Computed values

monoclinic InGaZnO$_4$ (space group P2/m), complex of a Ga-on-Zn antisite defect and a W dopant on an In site, cation-ordered structure, In site coordinated by 6 O, average distance 2.19 Å, total magnetic moment 1 μB for q = +3 and 2 μB for q = +2 by DFT-r2SCAN (remark: the pair isn't bound at some charges; this method missed its lab check) => transition level above valence band (+3/+2) 1.53 eV, transition level below conduction band (+3/+2) 0.26 eV
hexagonal La$_2$O$_3$ (space group P$\bar{3}$m1), N dopant on an O site, spin-polarized, total moment 1 μB at charge state 0 and 0 μB at charge state -1 by DFT-HSE06 (remark: the host also self-traps holes; such energies were too low in their lab check) => vertical emission energy if radiative (hole capture at charge -1) 1.43 eV, vertical photoionization energy (hole release from charge 0) 3.19 eV
the reaction HCHO* → HCO* + H* on Rh(111) precovered with 1.9 (MeCp) per nm², 1.57 nm² cell by optB88-vdW//rev-vdW-DF2 (remark: not checked against measurements) => reaction energy (each species adsorbed separately) -0.48 eV
SiH$_4$* → SiH$_3$* + H* on Ni-precovered, Si-terminated NiSi$_2$(111) (13.0 Ni/nm²), 1.15 nm² surface supercell by rev-vdW-DF2 (remark: not checked against measurements) => reaction energy (each species adsorbed separately) -0.45 eV